DFT results

r2SCAN+rVV10 predicts that a (011) slab of metamunirite (sodium metavanadate) has a γ_surf of 0.60 J m-2.

a switching path (energies and Berry phases in r2SCAN+U) predicts that orthorhombic Mo8CrO27 (Ama2) has an ideal switching field of 7.3 MV/cm.

r2SCAN gives rhombohedral ordered Sn0.2Si0.8 (R-3m) a formation enthalpy of 0.11 eV/atom.

r2SCAN gives a (100) slab of cubic BiMgCs (P213) a γ_surf of 0.33 J m-2.

derived from HSE06, and from the Bethe-Salpeter equation (on r2SCAN's bands, from G0W0's gap), with any spin-orbit correction gives HgBe3F6 (R3m) (gap: G0W0) a first bright exciton energy with spin-orbit correction of 4.79 eV.

r2SCAN gives γ-magnesium orthogermanate (temperature: 300, grain: 20) a largest principal value of the r2SCAN BTE lattice thermal conductivity tensor at room temperature of 33.72 W m⁻¹ K⁻¹, a κ_L (avg., isotopically pure, 300 K, r2SCAN-BTE) of 35.34 W m⁻¹ K⁻¹, a r2SCAN BTE 4ph share of heat-carrying phonon scattering at room temperature of 2.5 %, a r2SCAN BTE mean free path Λ_50 at 50% thermal conductivity accumulation at room temperature of 116.3 nm, a κ_lat along the a axis at room temperature from the phonon Boltzmann equation in r2SCAN of 33.72 W m⁻¹ K⁻¹ and a lattice contribution to the thermal conductivity along b at room temperature (Boltzmann transport, r2SCAN meta-GGA) of 33.72 W m⁻¹ K⁻¹.

r2SCAN+rVV10 predicts that InSbSe (P2/m) has a calculated VBM–CBM gap of 0.28 eV.

r2SCAN predicts that monoclinic Be3SiO5 (P21) has a formation enthalpy of -2.93 eV/atom.

HSE06 gives hexagonal yttrium oxysulfide (Y2O2S) (P63/mmc) a calculated VBM–CBM gap of 3.98 eV. Experimentally, Y2O2S (P-3m1) has a band gap of 4.7 eV.

PBEsol predicts that the (110) surface of Sr4Ga10Sn13 (I-43m) has a work function of 3.99 eV.

r2SCAN predicts that Rh2As (Fm-3m) has a phonon-limited resistivity at room temperature along the most conductive direction (r2SCAN) of 4.54 μΩ-cm, a resistivity anisotropy ρ_max/ρ_min (r2SCAN) of 1.00, a phonon contribution to the resistivity at 77 K (Ziman formula, r2SCAN meta-GGA) of 0.69 μΩ-cm, a phonon-limited temperature coefficient of resistivity α (r2SCAN, 300 K) of 0.364 % per K, a Drude momentum relaxation time at room temperature calculated with r²SCAN of 27.1 fs and a r2SCAN plasma frequency of 6.31 eV.

HSE06 predicts that hexagonal CuRb5As2 (P63/mmc) has a calculated VBM–CBM gap of 0.69 eV.

r2SCAN+rVV10, from the optical spectrum gives trigonal Zr2MgN3 (P-3m1) a Drude plasma energy ħω_p of 4.42 eV.

r2SCAN gives Nb5C4N (I4/m) a volume per atom of 11.2 Å^3/atom.

rev-vdW-DF2 predicts that tetragonal SnIn2ZnAs4 (I-42m) has a volume per atom of 27.4 Å^3/atom.

r2SCAN+rVV10 predicts that monoclinic ordered Hg0.5Cd0.5As2 (Pc) has a rigidity modulus of 22 GPa and an E-modulus of 57 GPa.

r2SCAN+U gives tetragonal VMgO2 (P4mm) a calculated lowest direct bandgap of 2.13 eV.

r2SCAN, harmonic gives orthorhombic CaB2C14 (Fmm2) a r2SCAN wavenumber of the lowest Γ-point optical phonon (negative when imaginary) of 90 cm^-1, a highest zone-centre mode frequency from r²SCAN, neglecting LO–TO splitting of 1522 cm^-1, a lowest cell-doubling phonon frequency (r2SCAN, negative if imaginary) of 41 cm^-1, a r2SCAN most negative phonon frequency (0 if no imaginary modes) of 0 cm^-1, a maximum phonon wavenumber at the r2SCAN level of 1553 cm^-1 and a r2SCAN phonon frequency averaged over all modes of 845 cm^-1.

anisotropic Eliashberg theory in r2SCAN predicts that rhombohedral Zr3Li2N4 (R-3m) (spin-orbit: if heavy) has an anisotropic Eliashberg T_c (r2SCAN, with any spin-orbit correction) of 18.9 K.

HSE06 predicts that rhombohedral GaTlO2 (R32) has a calculated VBM–CBM gap of 3.17 eV.

r2SCAN+rVV10 predicts that the (111) surface of Cs2NaSbF6 (Fm-3m) has a γ_surf of 0.38 J m-2.

r2SCAN, Reuss's bound at 300 K predicts that calcium ferrite-type CaAl2O4 (Pnma) has a r2SCAN Reuss-averaged bulk modulus at room temperature of 194.8 GPa.

r2SCAN+rVV10 predicts that tetragonal Ga2LiAsSe2 (I-4m2) (temperature: 300) has a largest principal value of the r2SCAN BTE lattice thermal conductivity tensor at room temperature of 22.41 W m⁻¹ K⁻¹, a κ_L (avg., isotopically pure, 300 K, r2SCAN-BTE) of 18.53 W m⁻¹ K⁻¹, a r2SCAN BTE 4ph share of heat-carrying phonon scattering at room temperature of 14.2 %, a r2SCAN BTE mean free path Λ_50 at 50% thermal conductivity accumulation at room temperature of 130.7 nm, a κ_lat along the a axis at room temperature from the phonon Boltzmann equation in r2SCAN of 22.41 W m⁻¹ K⁻¹ and a lattice contribution to the thermal conductivity along b at room temperature (Boltzmann transport, r2SCAN meta-GGA) of 22.41 W m⁻¹ K⁻¹.

r2SCAN predicts that a (010) slab of orthorhombic Be5CO5 (Pmn21) has a γ_surf of 0.05 J m-2.